First-principles data

Task: estimate the GGA-PBE result for rhombohedral MgCdZn2O4 (R3m, rhombohedral) (-0.75% biaxial strain parallel to (0001)).
Answer: strain normal to the (0001) plane 0.552 %